Calculated properties

| Formula | Symmetry | System | Method | Remark | Result |
|---|---|---|---|---|---|
| CaPdAuAl2 | Fmm2 | - | DFT (r2SCAN) | - | near-Fermi-level density of states (DOS, window half-width ≈ 0.4 eV) 0.461 states/eV per atom |
| Au3Ag7In2 | P3m1 | V_In^{0} (next to 3 Ag, 3 Au and 6 In), 48-atom cell, chemical potentials of the pure elements | DFT (PBEsol) | doubtful | formation energy -0.24 eV |
| Ag3Zn2F8 | C2/m | (010) surface, 9.6 Å film | HSE12s | - | calculated energy band gap 0.00 eV |
| V7Rh | I4/mmm | - | DFT (LDA) | - | near-Fermi-level density of states (DOS, window half-width ≈ 0.4 eV) 1.009 states/eV per atom |
| CuHg2AlSe4 | Pmn21 | - | DFT (PBEsol) | - | E_form -0.38 eV atom⁻¹ |
| NiPt7Al4 | Pm | - | DFT (r2SCAN) | - | average distance between Pt and its 13 nearest neighbours 2.783 Å; average distance between Ni and its 13 nearest neighbours 2.746 Å |
| Sr3Sc2O6 | I4/mmm | K_Sr (8-fold site), 1/9 substitution | hybrid DFT (HSE06) | doubtful: a hybrid seldom loses a moment, so this one has probably kept a false state from its start | calculated max. energy gap near E_F 4.064 eV; calculated occupied-unoccupied gap 0.000 eV; total magnetic moment per cell 0.000 μ_B; largest local spin magnetic moment μ_spin 0.000 μ_B |
| IrSnSe | P21/c | (100) slab, 11.8 Å thin film | hybrid DFT (HSE06) | - | E_vac − E_VBM 4.32 eV |
| TaCoTe5 | Cmcm | nanosheet, 2 monolayers | rVV10 | - | vacuum work function 5.02 eV |
| Ca3MoO6 | R-3 | - | DFT (PBEsol) | - | m_e* 1.66 mₑ |
| Y2CoNi3Si4 | P-4m2 | - | PBEsol+DMFT | - | maximum PM-phase persistent d-shell moment 0.371 μ_B; maximum equal-time d-shell moment 1.424 μ_B; quasi-particle mass in units of the bare band mass 1.297 |
| Ba3Sr2Sb3 | P63/mcm | Ba_Sr^{0}, 32-atom cell, chemical potentials of the pure elements | DFT (PBEsol) | - | formation energy -0.03 eV |
| Au4Si | C2221 | (001) slab, 7.8 Å thin film | hybrid DFT (HSE06) | - | calculated energy band gap 0.00 eV |
| Mg2ScPd2 | P-3m1 | - | DFT (PBEsol) | without LO-TO splitting | maximum zone-center phonon frequency (no LO-TO splitting) 279 cm⁻¹ |
| TiMoSe2Te2 | C2/m | - | r²SCAN+D3(BJ) | - | average distance between Ti and its 6 nearest neighbours 2.659 Å |
| cubic calcium fluoride | - | Nb_Ca, 1/8 substitution | r²SCAN+rVV10 | doubtful: the run may have ended in a false, metastable or unconverged electronic or spin state | ΔE_sub 7.24 eV |
| GeBi2S2Te2 | R3m | - | GW (G₀W₀@PBEsol) | - | calculated energy band gap 1.02 eV |
| Sr2Ru3O8 | C2/m | neutral Ru vacancy (site 1 of 2), 26-atom cell | HSE03 | - | total magnetic moment per cell 8 μ_B; largest local spin magnetic moment μ_spin 1.856 μ_B |
| PdHg | P213 | (110) surface, 11.0 Å film | DFT (PBEsol) | - | surface energy 0.98 J m-2 |
| lutetium tantalate | C2/m | (110) slab, 11.3 Å thin film | hybrid DFT (HSE06) | - | surface energy 0.70 J m-2 |
| ScZn2Ga2 | I4/mmm | - | DFT (r2SCAN) | - | near-Fermi-level density of states (DOS, window half-width ≈ 0.2 eV) 0.212 states/eV per atom |
| AuCu2GaTe4 | I-42m | Zn substituting for Ga, 1 in 4 | DFT (PBEsol) | - | ΔE_sub 0.38 eV |
| CdHg2S3 | Imm2 | (100) slab, 8.3 Å thin film | hybrid DFT (HSE06) | - | avg. NN distance r_NN 2.481 Å; film thickness t from the outermost nuclear positions 6.631 Å; shortest interatomic contact 2.469 Å |
| Y2Fe2CSn2 | C2/m | (010) surface, 4.1 Å film | DFT (PBEsol) | - | near-Fermi-level density of states (DOS, window half-width ≈ 0.2 eV) 0.797 states/eV per atom |